Computed values

r²SCAN shifted to the HSE06 gap predicts that Ga2CaSe2S2 [Cccm, #66] has an onset of direct absorption at 1 per μm of 3.99 eV, a computed onset above band gap of 0.84 eV, an onset of direct absorption at 10 per μm of 4.14 eV, a direct absorption at 589 nm of 0.00 per μm and an efficiency of an ideal solar cell 0.5 μm thick by direct absorption of 0.0 %. r²SCAN+U+rVV10 predicts that CoTl3Cl6 [Cmc21, #36] has a resistivity times mean free path along worst axis of 192 ×10⁻¹⁶ Ω m² and a spin polarisation of current of -90 %.